- Al1 Ca2 Zn6 in P-3m1, No. 164: r2SCAN+rVV10 elongation of the crystal's equilibrium form 1.18, flatness of the crystal's equilibrium form 1, relative area of the most exposed facet family in the Wulff construction 37 %, average surface energy γ_avg of the Wulff particle 1.02 J m⁻², E_f of a 5 nm nanoparticle -0.102 eV per atom, sphericity Ψ of the equilibrium particle shape 0.95
- In2 Nd1 Rh1 in Cmcm, No. 63: r2SCAN+rVV10 elongation of the crystal's equilibrium form 1.01, flatness of the crystal's equilibrium form 1.106, relative area of the most exposed facet family in the Wulff construction 33 %, average surface energy γ_avg of the Wulff particle 1.25 J m⁻², E_f of a 5 nm nanoparticle -0.512 eV per atom, sphericity Ψ of the equilibrium particle shape 0.95
- Hf3 Lu4 O12 in P-1, No. 2: DFT (r2SCAN) elongation of the crystal's equilibrium form 1.08, flatness of the crystal's equilibrium form 1.09, relative area of the most exposed facet family in the Wulff construction 28 %, average surface energy γ_avg of the Wulff particle 1.136 J m⁻², E_f of a 5 nm nanoparticle -3.724 eV per atom, sphericity Ψ of the equilibrium particle shape 0.85
- Ge2 In1 Yb2 in P4/mbm, No. 127: r2SCAN+rVV10 elongation of the crystal's equilibrium form 1.16, flatness of the crystal's equilibrium form 1, relative area of the most exposed facet family in the Wulff construction 39 %, average surface energy γ_avg of the Wulff particle 1.112 J m⁻², E_f of a 5 nm nanoparticle -0.559 eV per atom, sphericity Ψ of the equilibrium particle shape 0.95
- SrAg6Si2 in P4/mmm: r2SCAN+rVV10 elongation of the crystal's equilibrium form 1, flatness of the crystal's equilibrium form 1.05, relative area of the most exposed facet family in the Wulff construction 41 %, average surface energy γ_avg of the Wulff particle 1.168 J m⁻², E_f of a 5 nm nanoparticle 0.018 eV per atom, sphericity Ψ of the equilibrium particle shape 0.96
- Ca1 Ge4 Rh6 in P-6m2, No. 187: DFT (r2SCAN) elongation of the crystal's equilibrium form 1, flatness of the crystal's equilibrium form 1.073, relative area of the most exposed facet family in the Wulff construction 48 %, average surface energy γ_avg of the Wulff particle 1.71 J m⁻², E_f of a 5 nm nanoparticle -0.500 eV per atom, sphericity Ψ of the equilibrium particle shape 0.97
- LiInCr4S8 in F-43m: DFT (r2SCAN) elongation of the crystal's equilibrium form 1, flatness of the crystal's equilibrium form 1, relative area of the most exposed facet family in the Wulff construction 69 %, average surface energy γ_avg of the Wulff particle 0.63 J m⁻², E_f of a 5 nm nanoparticle -1.001 eV per atom
- Ba2 H2 O3 in C2/m, No. 12: DFT (r2SCAN) elongation of the crystal's equilibrium form 1.04, flatness of the crystal's equilibrium form 1.2, relative area of the most exposed facet family in the Wulff construction 28 %, average surface energy γ_avg of the Wulff particle 0.42 J m⁻², E_f of a 5 nm nanoparticle -2.101 eV per atom, sphericity Ψ of the equilibrium particle shape 0.91
- Sc3InN2 in P63/mmc: r2SCAN+rVV10 elongation of the crystal's equilibrium form 1.27, flatness of the crystal's equilibrium form 1, relative area of the most exposed facet family in the Wulff construction 41 %, average surface energy γ_avg of the Wulff particle 1.72 J m⁻², E_f of a 5 nm nanoparticle -1.482 eV per atom, sphericity Ψ of the equilibrium particle shape 0.93
- Fe5 Ge1 in P-3m1, No. 164: DFT (r2SCAN) elongation of the crystal's equilibrium form 1, flatness of the crystal's equilibrium form 1.043, average surface energy γ_avg of the Wulff particle 2.10 J m⁻², E_f of a 5 nm nanoparticle 0.140 eV per atom, sphericity Ψ of the equilibrium particle shape 0.97
- Zr5Ga3 in P63/mcm: DFT (r2SCAN) elongation of the crystal's equilibrium form 1, flatness of the crystal's equilibrium form 1.14, relative area of the most exposed facet family in the Wulff construction 36 %, average surface energy γ_avg of the Wulff particle 1.81 J m⁻², E_f of a 5 nm nanoparticle -0.299 eV per atom, sphericity Ψ of the equilibrium particle shape 0.98
- Dy3Au4Zn2 in Amm2: r2SCAN+rVV10 elongation of the crystal's equilibrium form 1.01, flatness of the crystal's equilibrium form 1.103, relative area of the most exposed facet family in the Wulff construction 31 %, average surface energy γ_avg of the Wulff particle 1.44 J m⁻², E_f of a 5 nm nanoparticle -0.587 eV per atom, sphericity Ψ of the equilibrium particle shape 0.96
- AlB2-type BaGa2: DFT (r2SCAN) elongation of the crystal's equilibrium form 1, flatness of the crystal's equilibrium form 1, average surface energy γ_avg of the Wulff particle 0.67 J m⁻², E_f of a 5 nm nanoparticle -0.417 eV per atom, sphericity Ψ of the equilibrium particle shape 0.90, proportion of the equilibrium crystal habit covered by {0001} faces 2 %
- In4 Pd1 Sr1 in Cmcm, No. 63: r2SCAN+rVV10 elongation of the crystal's equilibrium form 1, flatness of the crystal's equilibrium form 1.02, relative area of the most exposed facet family in the Wulff construction 33 %, average surface energy γ_avg of the Wulff particle 0.939 J m⁻², E_f of a 5 nm nanoparticle -0.381 eV per atom, sphericity Ψ of the equilibrium particle shape 0.96
- CdZnSe2 in P-4m2: r2SCAN+rVV10 elongation of the crystal's equilibrium form 1, flatness of the crystal's equilibrium form 1.01, relative area of the most exposed facet family in the Wulff construction 66 %, average surface energy γ_avg of the Wulff particle 0.50 J m⁻², E_f of a 5 nm nanoparticle -0.659 eV per atom, sphericity Ψ of the equilibrium particle shape 0.92
- Ca1 Ga1 Ge1 in P6_3/mmc, No. 194: r2SCAN+rVV10 elongation of the crystal's equilibrium form 1, flatness of the crystal's equilibrium form 1.09, average surface energy γ_avg of the Wulff particle 0.84 J m⁻², E_f of a 5 nm nanoparticle -0.480 eV per atom, sphericity Ψ of the equilibrium particle shape 0.91
- Fe5 Ga3 in Cmmm, No. 65: DFT (r2SCAN) elongation of the crystal's equilibrium form 1.06, flatness of the crystal's equilibrium form 1.02, relative area of the most exposed facet family in the Wulff construction 61 %, average surface energy γ_avg of the Wulff particle 1.593 J m⁻², E_f of a 5 nm nanoparticle 0.070 eV per atom, sphericity Ψ of the equilibrium particle shape 0.93
- Ca1 O2 V1 in R-3m, No. 166: DFT (r2SCAN) elongation of the crystal's equilibrium form 1, flatness of the crystal's equilibrium form 1.025, average surface energy γ_avg of the Wulff particle 1.03 J m⁻², E_f of a 5 nm nanoparticle -2.608 eV per atom
- As4 Ba3 Sn2 in P2_1/c, No. 14: r2SCAN+rVV10 elongation of the crystal's equilibrium form 1.07, flatness of the crystal's equilibrium form 1.12, relative area of the most exposed facet family in the Wulff construction 30 %, average surface energy γ_avg of the Wulff particle 0.62 J m⁻², E_f of a 5 nm nanoparticle -0.853 eV per atom, sphericity Ψ of the equilibrium particle shape 0.90
- Cu3 La4 Sb8 in I-42m, No. 121: r2SCAN+rVV10 elongation of the crystal's equilibrium form 1.08, flatness of the crystal's equilibrium form 1, relative area of the most exposed facet family in the Wulff construction 26 %, average surface energy γ_avg of the Wulff particle 0.95 J m⁻², E_f of a 5 nm nanoparticle -0.693 eV per atom, sphericity Ψ of the equilibrium particle shape 0.97
- Sc3AsN in Cmcm: DFT (r2SCAN) elongation of the crystal's equilibrium form 1.17, flatness of the crystal's equilibrium form 1.1, relative area of the most exposed facet family in the Wulff construction 29 %, average surface energy γ_avg of the Wulff particle 1.316 J m⁻², E_f of a 5 nm nanoparticle -1.325 eV per atom, sphericity Ψ of the equilibrium particle shape 0.92
- Co1 Cu2 F9 in P-3m1, No. 164: DFT (r2SCAN) elongation of the crystal's equilibrium form 1.18, flatness of the crystal's equilibrium form 1, average surface energy γ_avg of the Wulff particle 0.573 J m⁻², E_f of a 5 nm nanoparticle -1.737 eV per atom
- Ba2 Bi1 Lu1 O6 in R-3, No. 148: r2SCAN+rVV10 elongation of the crystal's equilibrium form 1.05, flatness of the crystal's equilibrium form 1, relative area of the most exposed facet family in the Wulff construction 27 %, average surface energy γ_avg of the Wulff particle 1.33 J m⁻², E_f of a 5 nm nanoparticle -2.593 eV per atom, sphericity Ψ of the equilibrium particle shape 0.94
- Sc5AsSe5 in C2/m: r2SCAN+rVV10 elongation of the crystal's equilibrium form 1.03, flatness of the crystal's equilibrium form 1.11, relative area of the most exposed facet family in the Wulff construction 36 %, average surface energy γ_avg of the Wulff particle 0.709 J m⁻², E_f of a 5 nm nanoparticle -1.774 eV per atom, sphericity Ψ of the equilibrium particle shape 0.82